Simulation summary

Zn$_{5}$S$_{2}$Te$_{3}$ (R3m, rhombohedral) / DFT-PBEsol / average electron effective mass: 0.10 m₀